Simulation summary

formula & case & theory & remark & result \\
\hline
surface reaction CCHCHCHO_ads → CCHCHCO_ads + H_ads on single-crystal Ru(10-11) & - & harmonic transition-state theory on rev-vdW-DF2 & this method missed its lab check on barriers & base-10 logarithm of the forward reaction rate constant in s⁻¹ at 200 °C 10.9; base-10 logarithm of the forward reaction rate constant in s⁻¹ at 300 °C 11.3; base-10 logarithm of the forward reaction rate constant in s⁻¹ at 400 °C 11.5; log10(k_rev/s⁻¹) at 300 °C, per site at unit coverages 6.5 \\
reaction H2O2* + Cl* → OOH* + HCl* on the Rh(111) surface & - & harmonic transition-state theory on rev-vdW-DF2 & this method missed its lab check on barriers; only an estimate, as no saddle converged & log10 of the forward rate coefficient in s⁻¹ per surface site at 200 °C, for unit coverages of the reactants 2.0; log10 of the forward rate coefficient in s⁻¹ per surface site at 300 °C, for unit coverages of the reactants 4.1; log10 of the forward rate coefficient in s⁻¹ per surface site at 400 °C, for unit coverages of the reactants 5.6 \\
step BH3* + Br* → BH2* + HBr* on Mo(110) with a preadsorbed Br coverage of 6.2 nm⁻² & surface cell area 1.12 nm² & harmonic transition-state theory on rev-vdW-DF2 & this method missed its lab check on clean surfaces' barriers; the barrier may be too high, as the path starts above the reactants' lowest state & log10 of the forward rate coefficient in s⁻¹ per surface site at 200 °C, for unit coverages of the reactants -13.2; log10 of the forward rate coefficient in s⁻¹ per surface site at 300 °C, for unit coverages of the reactants -8.5; log10 of the forward rate coefficient in s⁻¹ per surface site at 400 °C, for unit coverages of the reactants -5.1; log10(k_rev/s⁻¹) at 300 °C, per site at unit coverages 6.9 \\